When Ni2B/ZnO(10-10) is calculated with r2SCAN with HSE06 band edges (remark: this method failed its lab check), the electron injection barrier is -0.05 eV and the hole injection barrier is 2.55 eV.